First-principles data

rev-vdW-DF2 run on adsorbate-free Mo(110) surface, ordered monolayer of the thiol C11H24OS (R-SH → RS* + ½ H2, R = 11-hydroxyundecyl), molecules packed at 4.77 per nm², 1 to a cell (remark: this kind of calculation missed its lab check; such changes were mostly too negative) finished: Φ_coated − Φ_uncoated = -2.75 eV